Simulation summary

Zr2NiGa3 [Cm] by phonons alone in r2SCAN, at 300 K -> electron mean free path λ at room temperature (r2SCAN, with any SOC correction) 4.8 nm, r2SCAN electron-phonon resistivity at room temperature, SOC-corrected where applicable 41.41 uOhm cm
Ti2Ge [P-62m, #189] by phonons alone in r2SCAN, at 300 K -> electron mean free path λ at room temperature (r2SCAN, with any SOC correction) 6.8 nm, intrinsic (phonon-limited) resistivity ρ at room temperature 35.87 uOhm cm
HfMo2B2 [P4/mbm, #127] by the Boltzmann equation for a metal (on r2SCAN's electron-phonon coupling, with PBEsol's spin-orbit correction) -> electron mean free path λ at room temperature (r2SCAN, with any SOC correction) 8.4 nm, r2SCAN electron-phonon resistivity at room temperature, SOC-corrected where applicable 32.31 uOhm cm, line resistivity at 8 nm linewidth and 300 K (square cross-section, r2SCAN with any spin-orbit coupling correction) 31.1 uOhm cm, Drude relaxation time at room temperature 18.2 fs, maximum-to-minimum directional resistivity ratio from r2SCAN with any spin-orbit coupling correction 2.29, lowest principal value of ρe-ph at room temperature from r2SCAN with any correction for spin-orbit interaction 20.17 uOhm cm
YPdZn [P-62m, #189] by phonons alone in r2SCAN, at 300 K -> electron mean free path λ at room temperature (r2SCAN, with any SOC correction) 3.2 nm, r2SCAN electron-phonon resistivity at room temperature, SOC-corrected where applicable 56.41 uOhm cm
CdPb2As2 [R-3m] by the Boltzmann equation for a metal (on r2SCAN's electron-phonon coupling, with PBEsol's spin-orbit correction) -> electron mean free path λ at room temperature (r2SCAN, with any SOC correction) 3.4 nm, intrinsic (phonon-limited) resistivity ρ at room temperature 87.95 uOhm cm, line resistivity at 8 nm linewidth and 300 K (square cross-section, r2SCAN with any spin-orbit coupling correction) 113.8 uOhm cm, Drude relaxation time at room temperature (r2SCAN, with any spin-orbit correction) 4.3 fs, maximum-to-minimum directional resistivity ratio from r2SCAN with any spin-orbit coupling correction 1.05, lowest principal value of ρe-ph at room temperature from r2SCAN with any correction for spin-orbit interaction 86.68 uOhm cm
BaPd2In3 [Cmcm, #63] by phonons alone in r2SCAN, at 300 K -> electron mean free path λ at room temperature (r2SCAN, with any SOC correction) 5.4 nm, r2SCAN electron-phonon resistivity at room temperature, SOC-corrected where applicable 42.00 uOhm cm
Hf4ZrC4 [I4/m, #87] by the Boltzmann equation for a metal (on r2SCAN's electron-phonon coupling, with PBEsol's spin-orbit correction) -> electron mean free path λ at room temperature (r2SCAN, with any SOC correction) 10.7 nm, intrinsic (phonon-limited) resistivity ρ at room temperature 24.29 uOhm cm, line resistivity at 8 nm linewidth and 300 K (square cross-section, r2SCAN with any spin-orbit coupling correction) 42.1 uOhm cm, Drude relaxation time at room temperature (r2SCAN, with any spin-orbit correction) 18.2 fs, maximum-to-minimum directional resistivity ratio from r2SCAN with any spin-orbit coupling correction 1.01, lowest principal value of ρe-ph at room temperature from r2SCAN with any correction for spin-orbit interaction 24.19 uOhm cm
Nb3Te [Pm-3n] by the Boltzmann equation for a metal (on r2SCAN's electron-phonon coupling, with PBEsol's spin-orbit correction) -> electron mean free path λ at room temperature (r2SCAN, with any SOC correction) 4.0 nm, r2SCAN electron-phonon resistivity at room temperature, SOC-corrected where applicable 35.18 uOhm cm, line resistivity at 8 nm linewidth and 300 K (square cross-section, r2SCAN with any spin-orbit coupling correction) 53.9 uOhm cm, Drude relaxation time at room temperature (r2SCAN, with any spin-orbit correction) 6.8 fs, maximum-to-minimum directional resistivity ratio from r2SCAN with any spin-orbit coupling correction 1.00, lowest principal value of ρe-ph at room temperature from r2SCAN with any correction for spin-orbit interaction 35.18 uOhm cm
Ti3CN2 [Immm] by phonons alone in r2SCAN, at 300 K -> electron mean free path λ at room temperature (r2SCAN, with any SOC correction) 5.7 nm, r2SCAN electron-phonon resistivity at room temperature, SOC-corrected where applicable 15.33 uOhm cm
ScTiNi2Sn2 [R3m, #160] by the Boltzmann equation for a metal (on r2SCAN's electron-phonon coupling, with PBEsol's spin-orbit correction) -> electron mean free path λ at room temperature (r2SCAN, with any SOC correction) 5.3 nm, r2SCAN electron-phonon resistivity at room temperature, SOC-corrected where applicable 50.38 uOhm cm, line resistivity at 8 nm linewidth and 300 K (square cross-section, r2SCAN with any spin-orbit coupling correction) 64.5 uOhm cm, Drude relaxation time at room temperature (r2SCAN, with any spin-orbit correction) 14.9 fs, resistivity anisotropy ρ_max/ρ_min 1.61, electrical resistivity due to phonon scattering at room temperature along the least resistive direction 44.02 uOhm cm
Hf2AlC MAX phase [P63/mmc] by the Boltzmann equation for a metal (on r2SCAN's electron-phonon coupling, with PBEsol's spin-orbit correction) -> electron mean free path λ at room temperature (r2SCAN, with any SOC correction) 11.0 nm, intrinsic (phonon-limited) resistivity ρ at room temperature 16.47 uOhm cm, line resistivity at 8 nm linewidth and 300 K (square cross-section, r2SCAN with any spin-orbit coupling correction) 22.1 uOhm cm, Drude relaxation time at room temperature (r2SCAN, with any spin-orbit correction) 16.7 fs, maximum-to-minimum directional resistivity ratio from r2SCAN with any spin-orbit coupling correction 4.37, lowest principal value of ρe-ph at room temperature from r2SCAN with any correction for spin-orbit interaction 12.24 uOhm cm
C15 CaPd2 by phonons alone in r2SCAN, at 300 K -> electron mean free path λ at room temperature (r2SCAN, with any SOC correction) 8.7 nm, r2SCAN electron-phonon resistivity at room temperature, SOC-corrected where applicable 20.26 uOhm cm